First-principles data

When Nb2ZrC (P6_3/mmc) is calculated with PBEsol, the ρ_calc is 7.516 g/cc, the average nearest-neighbour interatomic distance is 2.408 Å, the lattice constant a is 3.106 Å, the lattice constant c is 15.29 Å and the ⟨dNN⟩ (Zr site, 12-fold coordination) is 3.128 Å.